DFT results

compound & space group & case & theory & remark & result & observed \\
\hline
stannite copper zinc germanium sulfide & - & Ru(Cu) defect, site fraction 1/8 & GGA-PBEsol & doubtful: the moment doesn't fit the electron count, so bands are partly filled on this k-mesh & net spin moment of the cell 2.066 μB; largest spin moment on one atom 0.990 μB & - \\
In5Ga2PSb6 & Cm, monoclinic & - & HSE & - & calculated gap between filled and empty levels 0.103 eV & - \\
L12 CrPt3 & Pm-3m & (111) surface, 6.7 Å film & r²SCAN & - & density of states within about 0.2 eV of the Fermi level 1.252 states/eV per atom; spin polarisation near the Fermi level 48.25 %; largest spin moment on one atom 3.660 μB & - \\
Nb2TiVO8 & Cmmm, orthorhombic & (100)-oriented surface, film 9.9 angstroms in thickness & GGA-PBEsol & doubtful: the cell isn't fully relaxed & density of states within about 0.2 eV of the Fermi level 0.387 states/eV per atom; spin polarisation near the Fermi level 25.13 %; largest spin moment on one atom 1.661 μB & - \\
rocksalt tin(II) telluride & - & - & GGA-PBEsol & - & lattice constant a 6.277 Å; density 6.615 g/cm³; mean distance to the nearest neighbour 3.139 Å; shortest distance between two atoms 3.139 Å & a = 6.313 Å (300 K), density 6.45 g/cm³ (cubic) \\
In5Al3As8 & Cm & Zn substituting for Al (site 2 of 3), 1 in 6 & GGA-PBEsol & - & substitution energy 0.99 eV & - \\
MoReS3Se & P2/m, monoclinic & - & rVV10 & without LO-TO splitting & highest zone-center phonon frequency 388 cm-1 & - \\
TiNb2Mo3 & P4/mmm, tetragonal & Cr(Nb) defect, site fraction 1/8 & r²SCAN & - & substitution energy 0.84 eV & - \\